Calculated properties

KW2O6 in P4/m, wavelength: 633, thickness: 10 by r2SCAN → reflectivity difference ΔR between polarisations at λ = 633 nm 71 points, ⟨σ_abs⟩/V over the 400–700 nm band for a small sphere in H₂O 3.1 μm² per μm³, ⟨σ_abs⟩/V over the 700–1350 nm band for a small sphere in H₂O 38.2 μm² per μm³, average interband ε_2 from 800 to 2500 nm 6.0
CaPd₂Si₂ in I4/mmm, no. 139 by r2SCAN → reflectivity difference ΔR between polarisations at λ = 633 nm 12 points, plasma frequency anisotropy ω_p,mid/ω_p,max along the principal axes 0.94, average interband ε_2 from 800 to 2500 nm 31.1, ⟨σ_abs⟩/V over the 700–1350 nm band for a small sphere in H₂O 5.4 μm² per μm³, ⟨σ_abs⟩/V over the 400–700 nm band for a small sphere in H₂O 32.4 μm² per μm³
LiCaHg in P6̄m2, no. 187, wavelength: 633, thickness: 10 by PBEsol → reflectivity difference ΔR between polarisations at λ = 633 nm 0 points
KMoO₃ in Pm3̄m, no. 221, wavelength: 633, thickness: 10 by PBEsol → reflectivity difference ΔR between polarisations at λ = 633 nm 0 points, redness minus yellowness (a* − b*) 72
K₂Pd₃IrTe₄ in P4̄m2, no. 115, wavelength: 633, thickness: 10 by r2SCAN → reflectivity difference ΔR between polarisations at λ = 633 nm 21 points, ⟨σ_abs⟩/V over the 400–700 nm band for a small sphere in H₂O 18.0 μm² per μm³, ⟨σ_abs⟩/V over the 700–1350 nm band for a small sphere in H₂O 23.8 μm² per μm³, average interband ε_2 from 800 to 2500 nm 13.3
SrNb2O5 in I41/amd, wavelength: 633, thickness: 10 by PBEsol → reflectivity difference ΔR between polarisations at λ = 633 nm 35 points, ⟨σ_abs⟩/V over the 400–700 nm band for a small sphere in H₂O 20.2 μm² per μm³, ⟨σ_abs⟩/V over the 700–1350 nm band for a small sphere in H₂O 24.0 μm² per μm³, average interband ε_2 from 800 to 2500 nm 3.6
BaAgO2 in P4/mmm, wavelength: 633, thickness: 200 by PBEsol → reflectivity difference ΔR between polarisations at λ = 633 nm 30 points
K7AuC58 in P2/m, wavelength: 633, thickness: 10 by r2SCAN → reflectivity difference ΔR between polarisations at λ = 633 nm 49 points, redness minus yellowness (a* − b*) 26
B2 PdAl in Pm-3m, wavelength: 633, thickness: 10 by PBEsol → reflectivity difference ΔR between polarisations at λ = 633 nm 0 points
ScHfN₂ in I4₁/amd, no. 141, wavelength: 633, thickness: 10 by PBEsol → reflectivity difference ΔR between polarisations at λ = 633 nm 5 points
ordered Na₀.₅Li₂.₅Sn in R3m, no. 160, wavelength: 633, thickness: 10 by PBEsol → reflectivity difference ΔR between polarisations at λ = 633 nm 0 points
Lu4S5 in I4/m, wavelength: 633, thickness: 200 by PBEsol → reflectivity difference ΔR between polarisations at λ = 633 nm 9 points
CaNbO₃ in Pnma, no. 62, wavelength: 633, thickness: 10 by r2SCAN → reflectivity difference ΔR between polarisations at λ = 633 nm 35 points, ⟨σ_abs⟩/V over the 400–700 nm band for a small sphere in H₂O 7.0 μm² per μm³, ⟨σ_abs⟩/V over the 700–1350 nm band for a small sphere in H₂O 44.7 μm² per μm³, average interband ε_2 from 800 to 2500 nm 3.1
Cs₄C₂₉ in P2/m, no. 10, wavelength: 633, thickness: 10 by PBEsol → reflectivity difference ΔR between polarisations at λ = 633 nm 17 points, redness minus yellowness (a* − b*) 25
In3TaF6 in P-1, wavelength: 633, thickness: 10 by r2SCAN → reflectivity difference ΔR between polarisations at λ = 633 nm 38 points